{"formula": "Ge2InSbTe5", "sg": "P3m1, No. 156", "xc": "rev-vdW-DF2", "density of states within about 0.2 eV of the Fermi level [states/eV per atom]": 0.266}
{"formula": "Co9S8", "sg": "Fm-3m", "case": "+1.5% biaxial strain in the (110) plane, other dimensions held", "xc": "r2SCAN meta-GGA", "mean distance to the nearest neighbour [Å]": 2.145, "shortest distance from S to its first shell of neighbours [Å]": 2.102, "longest distance from S to its first shell of neighbours [Å]": 2.377}
{"formula": "VTiZrN", "sg": "P-6m2, No. 187", "case": "biaxial ε∥ = -1%, (0001) plane", "xc": "GGA-PBEsol", "density of states within about 0.2 eV of the Fermi level [states/eV per atom]": 1.113, "energy relative to the unstrained cell [meV/atom]": 3.189, "mean in-plane stress, positive in tension [GPa]": -3.666}
{"formula": "WTaSeTe3", "sg": "Pm", "xc": "PBE+D3(BJ)", "volume [Å³ per atom]": 23.8}